Calculated properties

* V2Mo3Cr4(10-10) (P-3m1), film thickness 14.5 Å: DFT (LDA) vacuum work function 4.3 eV
* Zr2PtGe2(100) (P4/mbm), film thickness 6.5 Å: r2SCAN+SOC ionization potential 3.8 eV
* Cu3AsSe4 (I-42m), Ca substituting for Cu (site 1 of 2), 1 in 12: BEEF-vdW DOS within ~0.4 eV of E_F 0.386 states/eV per atom
* NaLiMnBr4 (I-4): DFT-HSE06 magnetization M 0.7 μ_B/atom
* MnFe2Ni2 (P4/mmm), (110) surface, 6.9 Å film: DFT-r2SCAN surface energy σ 2.1 J m⁻²
* Cd3Zn2SSe4 (Cm), neutral Cd monovacancy (VCd) (next to 3 S and 1 Se), 30-atom host supercell: DFT-r2SCAN (remark: doubtful: the moment doesn't fit the electron count, so bands are partly filled on this k-mesh) net spin magnetic moment per cell 1 μB, largest atomic spin magnetic moment 0.382 μB
* CsRbHOCl (Cm): N12 conduction-band effective mass 0.45 m₀
* Co4CuGa5(110) (P4/mmm), film thickness 6.0 Å: PET-OMat-S (machine-learned potential) surface energy σ 1.3 J m⁻²
* Hf2TiZrO8 (I-4): DFT-HSE06 (remark: doubtful: it includes the strain energy of another functional's geometry) enthalpy of mixing ΔH_mix from the I-42m end members Hf3ZrO8 and Ti3ZrO8 -29.31 meV per atom
* Zr2I5Cl (Amm2), Te substituting for I (site 2 of 3), 20% Te: DFT (LDA) (remark: doubtful) net spin magnetic moment per cell 0.427 μB, largest atomic spin magnetic moment 0.099 μB
* NiGe4(001) (P4/nbm), film thickness 10.4 Å: DFT-PBEsol DOS within ~0.2 eV of E_F 0.357 states/eV per atom
* Cs3H2F (Immm): BLYP E_f -1.2 eV/atom
* BaMnPF(100) (P4/nmm), film thickness 5.9 Å: DFT (LDA) DOS within ~0.2 eV of E_F 0.524 states/eV per atom, spin polarisation of the electronic states near the Fermi level -15.23 %, largest atomic spin magnetic moment 2.737 μB
* La2Ni3PtSi2Ge2 (I212121): DFT-PBEsol cell volume per atom 17 Å³ per atom
* TaVSi(001) (Pnma), film thickness 15.7 Å: HSE12s vacuum work function 4.3 eV
* TiIr2In(110) (P4/mmm), film thickness 6.3 Å: MACE-MPA-0 (machine-learned potential) surface energy σ 1.6 J m⁻²